Simulation summary

compound	system	method	remark	surface binding energy of the solute relative to a substitutional site in bulk Ir, negative for binding, for the site inherited from the cleaved boundary [eV]
Th solute atom in the Σ7 (321)/[-111] symmetric tilt GB in face-centred cubic Ir	one solute per 0.83 nm² of boundary area	r2SCAN meta-GGA	not checked against measurements	-4.95